Calculated properties

According to LAK on r²SCAN geometries, an In atom (neighbours O at 2.10, 2.27, 2.35 and 2.48 Å; nearest metal Zn at 3.13 Å; 1.5 Å from the defect) with the most spin in its sphere at an O vacancy (charge +1; the missing O was bonded to 1 In, 1 Ga and 1 Zn; nearest metals In at 1.5 Å, Zn at 2.1 Å, Zn at 2.8 Å, Ga at 3.2 Å and Ga at 3.4 Å) in amorphous In-Ga-Zn-O (In:Ga:Zn = 4:2:3) (remark: not checked against measurements; a learned potential made the glass; the isotropic part lacks core polarization; this form is never the stable one in HSE06) has a ¹¹⁵In Fermi contact hyperfine coupling of 5639 MHz, a principal hyperfine parameter Aii of ¹¹⁵In (smallest in magnitude) of 5564 MHz, a ¹¹⁵In hyperfine coupling tensor principal component (intermediate in magnitude) of 5566 MHz and a ¹¹⁵In HFCC (largest-magnitude principal component) of 5787 MHz.
According to HSE06 on r²SCAN geometries, a Zn atom (neighbours O at 1.94, 1.95, 1.96 and 1.97 Å; nearest metal Ga at 2.95 Å; 5.21 Å from the defect) at an O vacancy holding one H (charge 0; as H on metal; the missing O was bonded to 1 Ga and 3 Zn; nearest metals Ga at 2.0 Å, Zn at 2.0 Å, Zn at 2.3 Å, Zn at 2.6 Å and Ga at 3.5 Å) in amorphous Ga-Zn oxide (Ga:Zn = 1:2) (remark: a learned potential made the glass; this form is never the stable one in HSE06) has a local s spin magnetization inside the PAW sphere of 0.004 electrons, a p contribution to the atom's net spin in its projector augmented-wave (PAW) sphere of 0.004 electrons and a l = 2 spin population in the atom's PAW augmentation sphere of 0.002 electrons.